## Pd3Tl2Se2 (R-3m)
r²SCAN results
Vzz(Se): -0.97 ×10²¹ V/m²
Se quadrupolar asymmetry parameter ηQ: 0.00